- BaSeF6 (R-3m): DFT (r2SCAN) mean Bader basin volume (Ba) 26.7 Å³, mean Bader basin volume (Se) 9.4 Å³, mean Bader basin volume (F) 14.6 Å³
- B5Pd14Y2 (No. 141): DFT (r2SCAN) mean Bader basin volume (Y) 13.4 Å³, mean Bader basin volume (Pd) 16.0 Å³, mean Bader basin volume (B) 7.7 Å³
- BaCaMgSe3 (No. 63): r2SCAN+rVV10 mean Bader basin volume (Ba) 28.1 Å³, mean Bader basin volume (Ca) 13.7 Å³, mean Bader basin volume (Mg) 6.3 Å³, mean Bader basin volume (Se) 40.2 Å³
- MnNi2Ta (No. 123): DFT (r2SCAN) mean Bader basin volume (Ta) 13.3 Å³, mean Bader basin volume (Mn) 11.3 Å³, mean Bader basin volume (Ni) 12.7 Å³
- Au5BiMn (No. 123): DFT (r2SCAN) mean Bader basin volume (Mn) 11.0 Å³, mean Bader basin volume (Au) 20.7 Å³, mean Bader basin volume (Bi) 26.8 Å³
- C14H18N12NiO8 (No. 2): r2SCAN+rVV10 mean Bader basin volume (Ni) 8.8 Å³, mean Bader basin volume (C) 8.2 Å³, mean Bader basin volume (O) 17.2 Å³, mean Bader basin volume (N) 13.2 Å³, mean Bader basin volume (H) 3.9 Å³
- AcI8Mn2 (No. 12): r2SCAN+U+rVV10 mean Bader basin volume (Mn) 16.3 Å³, mean Bader basin volume (Ac) 27.2 Å³, mean Bader basin volume (I) 54.1 Å³
- Na2Ni7O14 (No. 2): r2SCAN+U mean Bader basin volume (Na) 9.4 Å³, mean Bader basin volume (Ni) 6.9 Å³, mean Bader basin volume (O) 13.4 Å³
- Au2Ga3La3 (No. 63): DFT (r2SCAN) mean Bader basin volume (La) 23.8 Å³, mean Bader basin volume (Au) 28.2 Å³, mean Bader basin volume (Ga) 23.6 Å³
- BiF4 (I4/mmm): r2SCAN+rVV10 mean Bader basin volume (Bi) 14.0 Å³, mean Bader basin volume (F) 14.7 Å³
- Cr5CoRh6 (Immm): DFT (r2SCAN) mean Bader basin volume (Cr) 10.2 Å³, mean Bader basin volume (Co) 11.0 Å³, mean Bader basin volume (Rh) 16.3 Å³
- BrCuF6Rb2 (No. 139): DFT (r2SCAN) mean Bader basin volume (Rb) 28.1 Å³, mean Bader basin volume (Cu) 7.9 Å³, mean Bader basin volume (Br) 24.5 Å³, mean Bader basin volume (F) 15.5 Å³
- Mn3CoRu2As3 (Amm2): DFT (r2SCAN) mean Bader basin volume (Mn) 11.0 Å³, mean Bader basin volume (Co) 11.8 Å³, mean Bader basin volume (Ru) 16.4 Å³, mean Bader basin volume (As) 16.7 Å³
- C12H12F6N4Si (No. 2): r2SCAN+rVV10 mean Bader basin volume (Si) 2.3 Å³, mean Bader basin volume (C) 9.8 Å³, mean Bader basin volume (N) 12.1 Å³, mean Bader basin volume (H) 4.5 Å³, mean Bader basin volume (F) 14.7 Å³
- Tl4Sn5Sb8Se24 (C2/m): r2SCAN+rVV10 mean Bader basin volume (Tl) 29.1 Å³, mean Bader basin volume (Sn) 17.2 Å³, mean Bader basin volume (Sb) 23.5 Å³, mean Bader basin volume (Se) 30.7 Å³
- C10H12ClNO (No. 2): r2SCAN+rVV10 mean Bader basin volume (C) 9.6 Å³, mean Bader basin volume (H) 6.1 Å³, mean Bader basin volume (O) 16.0 Å³, mean Bader basin volume (N) 13.3 Å³, mean Bader basin volume (Cl) 31.2 Å³
- L21 MgNi2Sn: DFT (r2SCAN) mean Bader basin volume (Mg) 5.2 Å³, mean Bader basin volume (Ni) 16.0 Å³, mean Bader basin volume (Sn) 19.9 Å³
- Au3NpPd2 (No. 44): DFT (r2SCAN) mean Bader basin volume (Np) 19.9 Å³, mean Bader basin volume (Pd) 16.8 Å³, mean Bader basin volume (Au) 19.9 Å³
- AuBaLaSe3 (No. 11): r2SCAN+rVV10 mean Bader basin volume (Ba) 27.3 Å³, mean Bader basin volume (La) 21.5 Å³, mean Bader basin volume (Au) 23.3 Å³, mean Bader basin volume (Se) 34.9 Å³
- GaIrS3 (No. 11): r2SCAN+rVV10 mean Bader basin volume (Ga) 13.6 Å³, mean Bader basin volume (Ir) 15.8 Å³, mean Bader basin volume (S) 23.6 Å³
- Hf4IrPd3 (No. 6): DFT (r2SCAN) mean Bader basin volume (Hf) 14.0 Å³, mean Bader basin volume (Ir) 25.1 Å³, mean Bader basin volume (Pd) 21.9 Å³
- Pd5Y6Zn (No. 65): DFT (r2SCAN) mean Bader basin volume (Y) 15.8 Å³, mean Bader basin volume (Pd) 28.0 Å³, mean Bader basin volume (Zn) 24.1 Å³
- As2F12Pd (No. 2): r2SCAN+rVV10 mean Bader basin volume (Pd) 14.4 Å³, mean Bader basin volume (As) 5.1 Å³, mean Bader basin volume (F) 13.2 Å³
- O7P2PbRb2 (No. 15): DFT (r2SCAN) mean Bader basin volume (Rb) 25.4 Å³, mean Bader basin volume (Pb) 22.3 Å³, mean Bader basin volume (P) 3.0 Å³, mean Bader basin volume (O) 16.9 Å³
- BaFe2Nb2O24P6 (No. 14): r2SCAN+U mean Bader basin volume (Ba) 25.6 Å³, mean Bader basin volume (Fe) 7.4 Å³, mean Bader basin volume (Nb) 8.9 Å³, mean Bader basin volume (P) 2.8 Å³, mean Bader basin volume (O) 16.1 Å³
- MgRuSn (No. 74): DFT (r2SCAN) mean Bader basin volume (Mg) 6.8 Å³, mean Bader basin volume (Ru) 26.7 Å³, mean Bader basin volume (Sn) 26.9 Å³
- PSeSn4Te2 (No. 10): r2SCAN+rVV10 mean Bader basin volume (Sn) 23.5 Å³, mean Bader basin volume (P) 26.2 Å³, mean Bader basin volume (Te) 35.2 Å³, mean Bader basin volume (Se) 28.6 Å³
- Au8Ca3Sb (No. 160): DFT (r2SCAN) mean Bader basin volume (Ca) 13.9 Å³, mean Bader basin volume (Au) 22.9 Å³, mean Bader basin volume (Sb) 28.5 Å³
- cobalt(II) fluorosulfate (CoS2O6F2) (No. 147): r2SCAN+U+rVV10 mean Bader basin volume (Co) 9.0 Å³, mean Bader basin volume (S) 3.6 Å³, mean Bader basin volume (O) 15.1 Å³, mean Bader basin volume (F) 14.7 Å³
- Ba2Sb4Sn2Sr (No. 12): r2SCAN+rVV10 mean Bader basin volume (Ba) 30.6 Å³, mean Bader basin volume (Sr) 21.1 Å³, mean Bader basin volume (Sn) 29.6 Å³, mean Bader basin volume (Sb) 43.9 Å³
- C7H6CuN5 (No. 4): r2SCAN+rVV10 mean Bader basin volume (Cu) 13.5 Å³, mean Bader basin volume (C) 10.3 Å³, mean Bader basin volume (N) 12.4 Å³, mean Bader basin volume (H) 6.3 Å³
- CuGaHfSe3 (Cmcm): DFT (r2SCAN) mean Bader basin volume (Ga) 21.4 Å³, mean Bader basin volume (Cu) 13.2 Å³, mean Bader basin volume (Hf) 13.3 Å³, mean Bader basin volume (Se) 27.9 Å³